{"compound": "cesium lead bromide (CsPbBr3)", "space_group": "Cmcm", "system": "(100) surface plane, film thickness 4.5 Å", "method": "DFT-r2SCAN", "EA [eV]": 2.67}
{"compound": "CrAl2", "space_group": "Cmcm", "system": "neutral Al vacancy (next to 10 Al and 4 Cr), 48-atom cell, Cr-rich", "method": "r²SCAN+rVV10", "formation energy E_f [eV]": 0.71}
{"compound": "Mg3Ru", "space_group": "I4/mmm", "system": "neutral vacant ruthenium site, Ru-rich limit, 32-atom supercell", "method": "DFT (LDA)", "remark": "doubtful: it includes the strain energy of another functional's geometry", "formation energy E_f [eV]": 0.08}
{"compound": "Cr3W", "space_group": "C2/m", "method": "DFT-r2SCAN", "V/N [Å³ per atom]": 12.5}
{"compound": "BaAuCu", "space_group": "P-6m2", "system": "platinum incorporated on the gold sublattice, substituted fraction x = 1/8", "method": "DFT-PBEsol", "remark": "doubtful", "density of states within about 0.4 eV of the Fermi energy [states/eV per atom]": 0.387}
{"compound": "beta-Nb2C", "space_group": "P-31m", "system": "Sc substituting for Nb, 1 in 18", "method": "DFT-r2SCAN", "density of states within about 0.4 eV of the Fermi energy [states/eV per atom]": 0.505}
{"compound": "Ta4IrCo", "space_group": "P4/mcc", "system": "(101) surface, 7.8 Å film", "method": "DFT-r2SCAN", "theoretical band gap [eV]": 0.00}
{"compound": "Y6SbTe3S2", "space_group": "C2/m", "system": "(010) surface plane, film thickness 12.3 Å", "method": "DFT-r2SCAN", "avg. NN distance r_NN [Å]": 2.874, "slab thickness d between the centres of the outermost atoms [Å]": 10.87, "shortest interatomic contact [Å]": 2.748}
{"compound": "magnesium scandium selenide (MgSc2Se4)", "space_group": "P-42m", "method": "DFT-r2SCAN", "formation energy [eV atom⁻¹]": -1.59}
{"compound": "Ga3NAs2", "space_group": "Pmm2", "system": "neutral As vacancy (site 1 of 3), 24-atom cell, from the pure elements", "method": "DFT-PBEsol", "formation energy E_f [eV]": 2.10}
{"compound": "Zr2PdSe6", "space_group": "C2/m", "system": "(100) surface plane, film thickness 9.9 Å", "method": "DFT-r2SCAN", "E_surf [J/m2]": 0.49}
{"compound": "TaMo4CN4", "space_group": "P3m1", "system": "chromium incorporated on the molybdenum sublattice (site 1 of 4), with 25% chromium", "method": "DFT-r2SCAN", "density of states within about 0.4 eV of the Fermi energy [states/eV per atom]": 0.501}